DFT results

LAK on r2SCAN geometries gives an O atom (bonded to 2 In, 1 Ga and 1 Zn at 1.96 to 2.35 Å) in a-InGaZnO₄ (cooling rate 3 K/ps) (defect-free, quenched sample 3) (remark: such values missed their lab check; a learned potential made the glass) an oxygen-17 quadrupolar coupling C_Q of 2.78 MHz.